{"formula": "Ag1 B1 O4 Zn2", "sg": "#121", "xc": "TASK", "calculated band gap [eV]": 1.61}
{"formula": "Sn4Si3Ge", "sg": "Cm", "xc": "DFT-r2SCAN", "formation energy [eV atom⁻¹]": 0.11}
{"formula": "Ca2 N1 Pt1 Zn1", "sg": "#123", "xc": "DFT-HSE06", "bulk modulus B_0 [GPa]": 75}
{"formula": "Al4 As1 N1 P2", "sg": "#160", "xc": "r²SCAN0", "calculated E_g^dir [eV]": 1.462}
{"formula": "Au1 La2 Li1 O2 Te2", "sg": "#115", "case": "at the lattice parameters of LiLa2AuO2Se2", "xc": "HISS+SOC", "calculated band gap [eV]": 2.30}
{"formula": "Ca1 Cu2 Sn2", "sg": "#12", "xc": "DFT-PBEsol", "lowest ω_opt(Γ) (< 0 if imaginary) [1/cm]": 97.64}
{"formula": "MgZn3S3Te", "sg": "Pmn21", "xc": "DFT-PBEsol", "lowest ω_opt(Γ) (< 0 if imaginary) [1/cm]": 52.62, "mean electronic dielectric constant ε_∞": 6.213, "long-wavelength refractive index n_∞ averaged over polarisation directions": 2.493}
{"formula": "Ag2 F5 O1 P1", "sg": "#44", "case": "at the lattice parameters of Ag2AsOF5", "xc": "DFT-HSE06", "calculated band gap [eV]": 3.72}
{"formula": "Ag1 Te2 Y1", "sg": "#160", "xc": "vdW-DF-cx", "bulk modulus B_0 [GPa]": 33}
{"formula": "Ca1 O1 S1 Zn1", "sg": "#156", "xc": "LC-ωPBE", "V/N [A^3/atom]": 17.1}
{"formula": "Ge1 Ir1 Ti1", "sg": "#187", "xc": "DFT-PBEsol", "formation energy [eV atom⁻¹]": -0.75}
{"formula": "TiNbCo6", "sg": "P4/mmm", "xc": "DFT-r2SCAN", "remark": "doubtful", "calculated density [g/cm3]": 8.536, "mean distance to the closest neighbouring atom [angstrom]": 2.533, "lattice parameter a [angstrom]": 3.582, "lattice parameter c [angstrom]": 7.496, "average distance from the Co site to its 12 nearest neighbors [angstrom]": 2.572}
{"formula": "Ag1 As2 Ca2 Cu1", "sg": "#187", "xc": "r²SCAN0", "calculated E_g^dir [eV]": 1.613}
{"formula": "Mg1 O8 P2 Sn1", "sg": "#12", "case": "biaxially strained by -1.5% in the (100) plane", "xc": "SevenNet-0 (machine-learned potential)", "V/N [A^3/atom]": 11.7}
{"formula": "Hf1 O8 Zr3", "sg": "#1", "xc": "r²SCAN+D3(BJ)-ATM", "remark": "doubtful", "electron effective mass m* [m₀]": 1.98}
{"formula": "Ni3 Pt1 Sc2", "sg": "#166", "xc": "DFT-HSE06", "bulk modulus B_0 [GPa]": 163}
{"formula": "MAX-phase Mo2GaC", "xc": "DFT-PBEsol", "remark": "without LO-TO splitting", "highest-frequency Γ mode without LO–TO splitting [1/cm]": 634}
{"formula": "As1 Ni4 P1 Si2 Y2", "sg": "#38", "xc": "PET-OMat-S (machine-learned potential)", "bulk modulus B_0 [GPa]": 134}
{"formula": "Se1 Te5 Zn6", "sg": "#8", "xc": "BLYP", "harmonic average of the effective mass of holes over crystal directions [m₀]": 0.200}
{"formula": "Al2 As2 In1 P1", "sg": "#8", "xc": "PET-OMat-S (machine-learned potential)", "bulk modulus B_0 [GPa]": 64}
{"formula": "Ga4 S1 Sb2 Sn1", "sg": "#121", "xc": "PET-OMAD-S (machine-learned potential)", "V/N [A^3/atom]": 26.5}
{"formula": "PdSe2F", "sg": "C2221", "xc": "DFT-PBEsol", "electronic density of states near the Fermi level (within about 0.2 eV) [states/eV per atom]": 0.546, "modulus of rigidity (Hill average) [GPa]": 12.68, "isotropic Young's modulus in the Voigt–Reuss–Hill (VRH) scheme [GPa]": 36.01, "Poisson's ratio ν_H in the Hill approximation": 0.420, "aggregate compressional wave velocity V_P [km s⁻¹]": 3.800, "isotropic aggregate V_S [km s⁻¹]": 1.410}
{"formula": "Cu1 La1 S2", "sg": "#156", "xc": "DFT-r2SCAN", "lowest ω_opt(Γ) (< 0 if imaginary) [1/cm]": 50.41, "mean electronic dielectric constant ε_∞": 7.553, "long-wavelength refractive index n_∞ averaged over polarisation directions": 2.748, "birefringence (n_e − n_o)": -0.014}
{"formula": "Cd2 K1 Rb1 Sb2", "sg": "#164", "xc": "BEEF-vdW", "remark": "without LO-TO splitting", "highest-frequency Γ mode without LO–TO splitting [1/cm]": 143}